Computed values

compound	space group	functional	remark	formation energy from the elements [eV atom⁻¹]
YSc2Pd3	P4/mmm, #123	optB88-vdW	doubtful: it includes the strain energy of another functional's geometry	-1.0
ordered Cs0.75Rb0.25CO	Amm2, #38	HSE06 hybrid DFT	-	-0.9
Ag2Zn3Ga2	C2/m, #12	AM05	doubtful: it includes the strain energy of another functional's geometry	0.0
Hf2TaRu	P4/mmm, #123	r2SCAN meta-GGA	-	-0.3
Hf2ZrPdNiCuAl3	Pm, #6	PET-OMat-S (machine-learned potential)	-	-0.6
MgZr2As2	P4/mbm, #127	DFT (PBEsol)	-	-0.9
TaNb3Ru4	P4/mmm	r2SCAN meta-GGA	-	-0.3
HfV3N4	Pm-3m	r2SCAN+D3(BJ)	-	-1.3